Simulation summary

Formula & Case & Method & Remark & Result \\
\hline
the reaction SiF3CH3* → CH3* + SiF3* on Ni/Si-terminated NiSi(111) & - & rev-vdW-DF2 & not checked against measurements & energy change of the surface reaction, each species adsorbed on its own -0.97 eV \\
decomposition of adsorbed SiHN(C(CH$_{3}$)(NCH$_{3}$))(CH$_{3}$) to adsorbed N,N'-dimethylacetamidinate and adsorbed SiH over the Co/Si-terminated (100) surface of CoSi & Me-amd: N,N'-dimethylacetamidinate & optB88-vdW//rev-vdW-DF2 & not checked against measurements & energy change of the surface reaction, each species adsorbed on its own -0.23 eV \\
reaction Al(C2H5)2(EtCp)* → Al(C2H5)2* + (EtCp)* on Al/Ni-terminated NiAl(110) & - & rev-vdW-DF2 & this method puts whole depositions too far uphill; a bond is so stretched that an adsorbate may be little more than its pieces & energy change of the surface reaction, each species adsorbed on its own -0.28 eV \\
the reaction cyclo[CCCH2CHCHCCHCH]* → cyclo[CCCHCHCCHCHCH]* + H* on Rh(111) & - & r2SCAN+rVV10//rev-vdW-DF2 & not checked against measurements; the slab's lower magnetic state isn't used & energy change of the surface reaction, each species adsorbed on its own -0.42 eV \\
reaction Rh(acac)3* + H* → Rh(acac)2* + Hacac* on Al/Rh-terminated RhAl(110) & Hacac: acetylacetone (enol), acac: acetylacetonate & optB88-vdW//rev-vdW-DF2 & this method puts whole depositions too far uphill & energy change of the surface reaction, each species adsorbed on its own -1.58 eV \\
CH$_{2}$C(CH$_{2}$)NH$_{2}$_ads → CH$_{2}$C(CH$_{2}$)NH_ads + H_ads on silicon-terminated NiSi$_{2}$(111) & - & rev-vdW-DF2 & not checked against measurements & energy change of the surface reaction, each species adsorbed on its own -0.28 eV \\
OH-terminated amorphous SiO$_{2}$ (4.1 OH nm⁻²) & reaction O-H* + SiH3(NSi2H6) → O-SiH3* + disilazane, simulation cell cross-section 1.45 nm² & optB88-vdW//r2SCAN+rVV10 & not checked against measurements; one patch of a glass that a learned potential made; the slab has a lower form & adsorbed-product state energy with respect to the isolated reactants -1.18 eV; ΔE$_{r}$ for non-interacting reactants going to non-interacting products -0.50 eV; desorption energy E$_{des}$ of the gas-phase product 0.68 eV \\
H-covered Si$_{0.5}$Ge$_{0.5}$(100)-(2×1) in which both atoms of every dimer carry one H each & reaction Ge-H* + SiHCl3 → Ge-SiHCl2* + HCl, simulation cell cross-section 1.22 nm² & ωB97M-V//r2SCAN+rVV10 & not checked against measurements; one random arrangement of the alloy; other bonds change too & adsorbed-product state energy with respect to the isolated reactants 0.19 eV; ΔE$_{r}$ for non-interacting reactants going to non-interacting products 0.39 eV; desorption energy E$_{des}$ of the gas-phase product 0.20 eV \\
F-Si(100) surface (2×1, 1 F on each dimer atom) & etch step (*Si)2SnF2 + F2(g) → (*Si)SnF3 + *SiF (F2 breaking the Sn-Si back bond; once the site has reacted with 1 F2; Sn in place of the reacting Si atom), supercell cross-section 1.18 nm² & rev-vdW-DF2//r2SCAN+rVV10 & not checked against measurements & ΔE (separated reactants → product) -6.17 eV \\
the reaction Al(CH3)2Cl2* → Al(CH3)Cl2* + CH3* on Al-terminated Al3Ta(110) & - & RPBE//rev-vdW-DF2 & this method puts whole depositions too far uphill & energy change of the surface reaction, each species adsorbed on its own -0.29 eV \\
CH$_{3}$CH* -> CH$_{2}$CH* + H* on δ-Ni$_{2}$Si(100) with Ni termination, in the b < a < c setting & - & r2SCAN+rVV10//rev-vdW-DF2 & not checked against measurements & energy change of the surface reaction, each species adsorbed on its own -0.12 eV \\
pristine Ru(0001) & reaction HfCp(NMe2)3 → C11H22HfN3* + H* (by C-H scission; HfCp(NMe2)3 = (cyclopentadienyl)tris(dimethylamido)hafnium) at a full inhibitor layer of HCOOH (bound by HCOOH → CHO2* + ½ H2; 7.6 per nm²), simulation cell cross-section 1.57 nm² & optB88-vdW//r2SCAN+rVV10 & not checked against measurements; a product has no bond to the surface, and might desorb; the inhibitors move aside, over an unknown barrier & adsorbed-product state energy with respect to the isolated reactants 0.00 eV \\
TiO$_{2}$ with an amorphous structure & reaction Ti-O + H2O → Ti-OH + H-O of one molecule with one Ti-O bond, attack at the Ti of one TiO6 unit, 1.77 Å bond taken as typical, leaving O shared by 2 Ti with a bridging angle of 155° & rev-vdW-DF2 on r2SCAN+rVV10 geometries & the same calculation in r2SCAN+rVV10 missed its lab check on reaction energies; a learned potential made the glass; other bonds change too; the search is unsure in glasses with a metal; the attacked bond doesn't fully break & E(product) − E(empty glass) − E(free molecule) 0.64 eV \\
the reaction Ti(N(CH3)2)2NCl* → Ti(N(CH3)2)2N* + Cl* on N/Ti-terminated TiN(100) & - & r2SCAN+rVV10//rev-vdW-DF2 & this method puts whole depositions too far uphill & energy change of the surface reaction, each species adsorbed on its own 0.66 eV \\
the reaction Ir(C2H4)* → Ir* + C2H4* on Ir(111) precovered with 3.9 CO per nm² & 1.03 nm² cell & rev-vdW-DF2 & this method puts whole depositions too far uphill & energy change of the surface reaction, each species adsorbed on its own 1.08 eV \\
dissociation of adsorbed MoO$_{2}$(NH)Cl$_{2}$ into adsorbed MoO$_{2}$(NH)Cl and Cl on Mo/N-terminated β-Mo$_{2}$N(001) & - & optB88-vdW//rev-vdW-DF2 & this method puts whole depositions too far uphill; the program warned about an electronic state & energy change of the surface reaction, each species adsorbed on its own -1.16 eV \\
pristine Mo(110) & reaction [CHO2]* + MoCl5 → Cl* + [CHO2]MoCl4* at a full inhibitor layer of HCOOH (bound by HCOOH → CHO2* + ½ H2; 7.2 per nm²), simulation cell cross-section 1.54 nm² & optB88-vdW//r2SCAN+rVV10 & not checked against measurements & adsorbed-product state energy with respect to the isolated reactants -0.89 eV \\
SiHCH$_{3}$(ads) → CH$_{3}$(ads) + SiH(ads) on NbSi$_{2}$(10-12) with Si termination & - & r2SCAN+rVV10//rev-vdW-DF2 & not checked against measurements & energy change of the surface reaction, each species adsorbed on its own -0.22 eV \\
dissociation of adsorbed PF into adsorbed F and P on Si-terminated CoSi$_{2}$(111) & - & optB88-vdW//rev-vdW-DF2 & not checked against measurements & energy change of the surface reaction, each species adsorbed on its own -0.74 eV \\
OH-terminated amorphous HfO$_{2}$ (6.7 OH nm⁻²) & reaction C5H13O3Si* + H2 → C5H14O3Si + H* at a full inhibitor layer of trimethoxy(propyl)silane (bound by Si(nPr)(OMe)3 + H* → SiC5H13O2* + CH4O; 2.5 per nm²), simulation cell cross-section 1.19 nm² & rev-vdW-DF2//r2SCAN+rVV10 & r2SCAN+rVV10 missed its lab check on layers' densities and losses; one patch of a glass that a learned potential made; the reference surface relaxed to a lower form & adsorbed-product state energy with respect to the isolated reactants 1.54 eV; ΔE$_{r}$ for non-interacting reactants going to non-interacting products 2.48 eV; desorption energy E$_{des}$ of the gas-phase product 0.94 eV \\
pristine W(110) & reaction Hf(NO3)4 → HfN4O12* (with its ring open) at a full inhibitor layer of acetic acid (bound by AcOH → C2H3O2* + ½ H2; 7.4 per nm²), simulation cell cross-section 1.48 nm² & r2SCAN+rVV10 & not checked against measurements; its electronic state is in doubt; other bonds change too; the inhibitors move aside, over an unknown barrier & adsorbed-product state energy with respect to the isolated reactants -2.77 eV \\
the reaction CH2* → CH* + H* on Al/Co-terminated CoAl(110) & - & optB88-vdW//rev-vdW-DF2 & not checked against measurements & energy change of the surface reaction, each species adsorbed on its own -0.65 eV \\
dissociation of adsorbed SiCl$_{2}$I into adsorbed SiClI and an adsorbed Cl atom on Si-terminated MnP-type RhSi(011) (axes b < a < c) & - & r2SCAN+rVV10//rev-vdW-DF2 & not checked against measurements & energy change of the surface reaction, each species adsorbed on its own -0.67 eV \\
the reaction Cu(acac)* + H* → Cu* + Hacac* on Cu(111) & Hacac: acetylacetone (enol), acac: acetylacetonate & optB88-vdW//rev-vdW-DF2 & this method puts whole depositions too far uphill & energy change of the surface reaction, each species adsorbed on its own 0.44 eV \\
Ge(111), with one Cl on each top Ge atom & etch step (*Ge)GeCl3 + HCl(g) → *GeH + GeCl4(g) (HCl breaking the last Ge-Ge back bond; once the site has reacted with 2 HCl), 1.25 nm² cell & RPBE//r2SCAN+rVV10 & not checked against measurements; includes the strain of a crowded layer; other bonds change too & energy change of reaction, separated reactants to products after desorption -2.64 eV; reaction energy with products still adsorbed, relative to the separated reactants -2.36 eV; desorption energy of the product molecule -0.29 eV \\
dissociation of adsorbed CCO into adsorbed C2 and O on Ni(111) & - & RPBE//rev-vdW-DF2 & not checked against measurements & energy change of the surface reaction, each species adsorbed on its own 1.00 eV \\
Hf$_{2}$Si$_{2}$O$_{5}$N$_{2}$ with an amorphous structure & reaction Si-N + NH3 → Si-NH2 + H-N of one molecule with one Si-N bond, for one typical Si–N bond of length 1.7 Å, Si bound to 2 O and 2 N, departing N bound to 3 Si, Si–N–Si angles of 122° and 123° to this bond & r2SCAN on r2SCAN+rVV10 geometries & the same calculation in r2SCAN+rVV10 missed its lab check on reaction energies; a learned potential made the glass; other bonds change too; the search is unsure in glasses with a metal; the attacked bond doesn't fully break & E(product) − E(empty glass) − E(free molecule) 1.15 eV \\
amorphous Si$_{3}$N$_{4}$ with 4.3×10¹⁴ cm⁻² NH$_{2}$ and 4.3×10¹⁴ cm⁻² NH & reaction N-H* + HfCl4 → N-HfCl3* + HCl at a full inhibitor layer of benzotriazole (bound by benzotriazole + NH2* → C6H4N3* + NH3; 3.4 per nm²), simulation cell cross-section 1.16 nm² & optB88-vdW//r2SCAN+rVV10 & not checked against measurements; its edge-sharing tetrahedra may be unusually reactive; one patch of a glass that a learned potential made; the slab has a lower form & ΔE$_{r}$ for non-interacting reactants going to non-interacting products 0.41 eV \\
organosilicate glass (SiCOH) with CH3/Si = 2/3 (Si$_{27}$C$_{18}$O$_{45}$H$_{54}$ model) & reaction Si-CH3 + H2S → Si-SH + CH4 of one molecule with one Si-CH3 bond, single site chosen for a low-energy transition state: bond length 1.84 Å, Si under attack with 3 O and 1 C neighbors, departing C with 3 H and 1 Si neighbors and angles to the bond of 109°, 112° and 112° & PBE0-D3(BJ) on r2SCAN+rVV10 geometries & the same calculation in r2SCAN+rVV10 missed its lab check on reaction energies; the glass is a bond-switching model & reaction energy ΔE (from the isolated molecule and bare glass, byproduct released as gas, negative if favorable) -0.74 eV \\
reaction cyclo[CH(SiI)CHCHCHCH]* → (Cp)* + SiI* on Sc/Si-terminated ScSi(010) (axes c < a < b) & - & rev-vdW-DF2 & not checked against measurements; the program warned about an electronic state & energy change of the surface reaction, each species adsorbed on its own -2.09 eV \\
Cu$_{2}$O(100) with 5.6×10¹⁴ cm⁻² bridging OH (copper native oxide model) & reaction C6H6N* + H* → aniline at a full inhibitor layer of aniline (bound by aniline + OH* → C6H6N* + H2O; 4.2 per nm²), simulation cell cross-section 1.43 nm² & optB88-vdW//r2SCAN+rVV10 & r2SCAN+rVV10 missed its lab check on layers' densities and losses & reaction energy to the adsorbed products 1.32 eV; energy change of reaction, with the gaseous product released from the surface 3.17 eV; desorption energy E$_{des}$ of the gas-phase product 1.85 eV \\
the reaction Ru(acac)(CO)* → Ru(CO)* + acac* on Ru/Si-terminated CsCl-type RuSi(110) & acac: acetylacetonate & r2SCAN+rVV10//rev-vdW-DF2 & this method puts whole depositions too far uphill & energy change of the surface reaction, each species adsorbed on its own 1.06 eV \\